DFT results

[HSEsol] TiAl6 (C2/m), (100) surface, 14.2 Å film (remark: doubtful: it includes the strain energy of another functional's geometry): surface energy = 1.0 J/m2
[AM05] (101̄0) Al1 C1 Cr1 Ta1 surface (P6₃mc), 5.1 Å slab (remark: doubtful: it includes the strain energy of another functional's geometry): surface energy = 3.0 J/m2
[DFT (PBEsol)] (101̄1) Hf3 N2 surface (R3̄c), 6.8 Å slab: surface energy = 2.6 J/m2
[PET-OMAD-S (machine-learned potential)] (100) ordered In₀.₄Ga₀.₄Al₀.₂As surface (I4̄m2), 4.1 Å slab: surface energy = 0.5 J/m2
[DFT (PBEsol)] (112̄0) As4 B1 Ga4 Sb1 surface (R3m), 7.9 Å slab: surface energy = 0.5 J/m2
[HSE06 hybrid DFT] (112̄0) Ag5 Pd1 Sn2 surface (P3m1), 7.7 Å slab (remark: doubtful: it includes the strain energy of another functional's geometry): surface energy = 0.6 J/m2
[r2SCAN+rVV10] (100) Co2 Cu1 Ti2 surface (P4/mbm), 10.0 Å slab: surface energy = 2.6 J/m2
[BEEF-vdW] (110) Ni3 Sb1 Sn2 surface (Cmcm), 5.9 Å slab (remark: doubtful: it includes the strain energy of another functional's geometry): surface energy = 1.1 J/m2
[vdW-DF-C09] (010) Ag3 O4 surface (P2₁/c), 13.8 Å slab: surface energy = 1.2 J/m2
[DFT (PBEsol)] (100) As1 Ca1 Mg1 Sb1 Sr1 surface (Cmc2₁), 6.7 Å slab: surface energy = 0.9 J/m2
[DFT (PBEsol)] Bi2Se2Te (Immm), (010) surface, 8.7 Å film: surface energy = 0.2 J/m2
[DFT (PBEsol)] (110) ordered Hg₀.₅Zn₀.₅O surface (I4̄2d), 8.8 Å slab: surface energy = 0.5 J/m2
[TM] (001) Al8 Ir2 W1 surface (Immm), 5.5 Å slab (remark: doubtful: it includes the strain energy of another functional's geometry): surface energy = 2.3 J/m2
[SevenNet-l3i5 (machine-learned potential)] (101̄1) Al3 Fe8 surface (R3̄m), 10.3 Å slab: surface energy = 2.0 J/m2
[PET-OMAD-S (machine-learned potential)] (110) Ag1 Ba1 Se3 Y1 surface (Cmcm), 8.1 Å slab: surface energy = 0.6 J/m2
[DFT (PBEsol)] (100) ordered In₀.₈Ga₀.₂Te surface (Immm), 8.6 Å slab (remark: doubtful: this method may have relaxed the cell to another structure than the given one): surface energy = 0.4 J/m2